First-principles data

amorphous mixed oxide of indium, gallium and zinc in the atomic proportions 1:3:6, Ga atom (with a share of the trapped electrons; neighbours O at 1.82, 1.85 and 2.00 Å; nearest metal Ga at 2.53 Å; 1.67 Å from the defect) at an O vacancy (charge 0; the missing O was bonded to 1 In, 2 Ga and 1 Zn; nearest metals Ga at 1.6 Å, Ga at 1.7 Å, Zn at 1.8 Å, In at 2.8 Å and Ga at 3.2 Å) by LAK on r2SCAN geometries (remark: such values missed their lab check; a learned potential made the glass) => ⁷¹Ga C_Q 24.8 MHz, asymmetry parameter of the nuclear quadrupole interaction 0.75
amorphous InGaZnO4 of low density (5.24 g/cm³), Ga atom (bonded to 4 O at 1.85 to 1.94 Å), defect-free, quenched sample 2 by r2SCAN with semicore states (remark: such values missed their lab check; a learned potential made the glass) => ⁷¹Ga C_Q 18.8 MHz
a-InGaO (In:Ga = 3:1), Ga atom (bonded to 4 O; 3.48 Å from the defect) at an O vacancy holding one H (charge -1; as H on metal; the missing O was bonded to 1 In and 2 Ga; nearest metals Ga at 1.8 Å, In at 2.0 Å, Ga at 2.7 Å, Ga at 3.0 Å and Ga at 3.5 Å) by DFT-r2SCAN (remark: such values missed their lab check; a learned potential made the glass; it may ionize in a larger cell; metals trap two of the electrons, and in HSE06 such forms are almost never as stable as charge +1) => ⁷¹Ga C_Q -14.6 MHz, asymmetry parameter of the nuclear quadrupole interaction 0.63
amorphous mixed oxide of indium, gallium and zinc in the atomic proportions 3:1:1, Ga atom (bonded to 5 O at 1.86 to 2.03 Å), quenched structure 1, no defects by r2SCAN with semicore states (remark: such values missed their lab check; a learned potential made the glass) => ⁷¹Ga C_Q -15.1 MHz